Simulation summary

DFT (PBEsol) run on monolayer MoTe2 with an adsorbed Al_2 cluster, lowest-lying isomer found, unreacted with the support (remark: the same calculation in r2SCAN+rVV10 missed its lab check) finished: energy gain per atom on clustering of isolated adatoms (positive if clustering is favorable) = 0.25 eV, ΔE for detaching one adatom to infinite separation on the surface = 0.50 eV, formation energy per atom relative to the bulk metal = 1.99 eV, average energy per atom needed to remove all atoms of the cluster from the surface to vacuum as free atoms = 1.82 eV
rev-vdW-DF2 run on In_6 on unpassivated Si(100) p(2×2) (buckled-dimer reconstruction), lowest-lying isomer found, unreacted with the support (remark: the same calculation in r2SCAN+rVV10 missed its lab check; the flat form isn't level) finished: energy gain per atom on clustering of isolated adatoms (positive if clustering is favorable) = 0.23 eV, ΔE for detaching one adatom to infinite separation on the surface = 0.19 eV, average energy per atom needed to remove all atoms of the cluster from the surface to vacuum as free atoms = 2.82 eV, fragmentation energy into adsorbed clusters of 4 and 2 atoms = 0.59 eV, fragmentation energy into adsorbed clusters of 3 and 3 atoms = 0.08 eV